Simulation summary

PBEsol predicts that Cs6TeSO8F2 (F-43m) (remark: doubtful: the cell and its end members may not have kept one structure) has an energy of mixing from Cs3TeO4F and Cs3SO4F in the P-43m structure of 7.466 meV/atom.